the second transition state in the aqueous cleavage of the Ge-N bond of GeF3-NHGe(OH)3 (a cluster model of the oxidised surface of a nitride of Ge) by HF2⁻, 3 further explicit waters, etchant at 1 mol/L, associative path; at this point: 3 H transfers; B3LYP-D4/C-PCM; Ge–N(leaving group) distance: 1.822 Å; magnitude of the imaginary frequency ν‡: 533 cm⁻¹
the gas-phase protolysis GeH(NH2)3 + NH3 → Ge(NH2)4 + H2; ωB97X-D3(BJ); length of the new germanium–nitrogen bond in the first reaction product: 1.83 Å; Mayer bond index for the Ge-N bond formed in the first product: 1.11; Hirshfeld stockholder charge on the first product's germanium atom: 0.53 e; length of the new H-H bond in the second product: 0.76 Å; Mayer BO (new H-H bond, product 2): 1.00